DFT results

DFT (PBEsol) gives InCuHfSeS2 in P21/m a mixing enthalpy with respect to P21/m InCuHfSe3 and P21/m InCuHfS3 of 11.44 meV per atom.